Crystal & Space group & Method & Result \\
\hline
MoLa$_{2}$O$_{6}$ & C2/c & r2SCAN & La 5d orbital occupancy per atom 1.1; lanthanum 5d band centre (filled states only, valence band top at zero) -2.41 eV; La 4f orbital occupancy per atom 0.2; lanthanum 4f band centre (filled states only, valence band top at zero) -1.35 eV; Mo 4d orbital occupancy per atom 3.3; molybdenum 4d band centre (filled states only, valence band top at zero) -4.61 eV \\
Sr$_{2}$Pd$_{4}$Ge$_{3}$Bi & P$\bar{4}$m2 & r2SCAN & Pd 4d orbital occupancy per atom 9.4; occupied Pd 4d band center relative to the Fermi level -3.35 eV; Ge 4s orbital occupancy per atom 1.6; occupied Ge 4s band center relative to the Fermi level -8.62 eV; Ge 4p orbital occupancy per atom 3.0; occupied Ge 4p band center relative to the Fermi level -3.00 eV \\
SnK$_{2}$S$_{6}$O$_{21}$ & P$\bar{3}$ & r2SCAN & S 3p orbital occupancy per atom 1.4; sulfur 3p band centre (filled states only, valence band top at zero) -6.22 eV; O 2p orbital occupancy per atom 4.8; oxygen 2p band centre (filled states only, valence band top at zero) -2.77 eV \\
AlZnIrCo & F$\bar{4}$3m & r2SCAN & Co 3d orbital occupancy per atom 8.0; occupied Co 3d band center relative to the Fermi level -1.84 eV; Ir 5d orbital occupancy per atom 8.4; occupied Ir 5d band center relative to the Fermi level -3.04 eV; Zn 3d orbital occupancy per atom 9.9; occupied Zn 3d band center relative to the Fermi level -7.36 eV \\
PbCa$_{3}$ & Pm$\bar{3}$m & r2SCAN & Pb 6s orbital occupancy per atom 1.8; occupied Pb 6s band center relative to the Fermi level -8.01 eV; Pb 6p orbital occupancy per atom 4.5; occupied Pb 6p band center relative to the Fermi level -1.19 eV \\
MgV2O4 & P-1 & r²SCAN+U & V 3d orbital occupancy per atom 3.1; vanadium 3d band centre (filled states only, valence band top at zero) -2.57 eV; O 2p orbital occupancy per atom 5.1; oxygen 2p band centre (filled states only, valence band top at zero) -4.53 eV \\
GaRuNi$_{14}$ & Amm2 & r2SCAN & Ga 4p orbital occupancy per atom 2.6; occupied Ga 4p band center relative to the Fermi level -4.49 eV \\
Nb$_{2}$La$_{3}$P$_{2}$N$_{4}$ & I4/mmm & r2SCAN & La 5d orbital occupancy per atom 1.6; occupied La 5d band center relative to the Fermi level -3.43 eV; La 4f orbital occupancy per atom 0.2; occupied La 4f band center relative to the Fermi level -2.38 eV; Nb 4d orbital occupancy per atom 3.2; occupied Nb 4d band center relative to the Fermi level -3.98 eV \\
C$_{16}$H$_{14}$Cl$_{2}$N$_{4}$OZn & P$\bar{1}$ & r²SCAN+rVV10 & N 2p orbital occupancy per atom 3.2; nitrogen 2p band centre (filled states only, valence band top at zero) -5.50 eV; H 1s orbital occupancy per atom 0.7; hydrogen 1s band centre (filled states only, valence band top at zero) -6.34 eV; Cl 3p orbital occupancy per atom 5.7; chlorine 3p band centre (filled states only, valence band top at zero) -1.65 eV \\
Zn$_{4}$CaSr & Imm2 & r2SCAN & Zn 3d orbital occupancy per atom 10; occupied Zn 3d band center relative to the Fermi level -7.29 eV \\
Ga$_{7}$Fe$_{5}$Y & Imm2 & r2SCAN & Y 4d orbital occupancy per atom 2.4; occupied Y 4d band center relative to the Fermi level -2.76 eV; Fe 3d orbital occupancy per atom 6.8; occupied Fe 3d band center relative to the Fermi level -2.59 eV; Ga 4s orbital occupancy per atom 1.1; occupied Ga 4s band center relative to the Fermi level -6.87 eV \\
ThBaCs$_{2}$S$_{4}$ & P2/m & r²SCAN+rVV10 & Cs 5p orbital occupancy per atom 6.0; cesium 5p band centre (filled states only, valence band top at zero) -7.86 eV; Ba 5p orbital occupancy per atom 6.0; barium 5p band centre (filled states only, valence band top at zero) -11.44 eV; Th 6d orbital occupancy per atom 2.2; Th 5f orbital occupancy per atom 0.6 \\